Compound; Symmetry; Method; Result
trigonal Al9Pd4O16; P-3m1; DFT-r2SCAN; bulk modulus 202 GPa
monoclinic Ta2SnY2PbO12; P2/c; DFT-r2SCAN; net moment 0.00 μB/atom
BaTiO3 (100) [Amm2]/La4Ti3O12 (10-14) [R-3] stack; -; r²SCAN+rVV10; "work of separation 1.62 J/m²; shortest distance across 1.79 Å"
ThTa3Ni2; P6/mmm; DFT-r2SCAN; bulk modulus 161 GPa